{"compound": "ruthenocene adsorbed on clean NiO(100)", "system": "0.73 intact molecules per nm²", "method": "RPBE-D3//r²SCAN+rVV10", "remark": "not checked against measurements; no Hubbard U", "adsorption energy (negative if bound) [eV]": -0.70}
{"compound": "CH3CH2I adsorbed on Ru(0001) precovered with 2,3-dimethylbutadiene at 1.3 molecules per nm²", "system": "1.59 nm² cell, dmbd: 2,3-dimethylbutadiene", "method": "RPBE//rev-vdW-DF2", "remark": "the same calculation in rev-vdW-DF2 missed its lab check on clean surfaces", "adsorption energy E_ads (negative = bound) [eV]": -0.26}